ordered KIn0.25Ga0.75S2 (P1) / r2SCAN / mean interatomic distance between gallium and its 4 nearest neighbouring atoms: 2.295 Å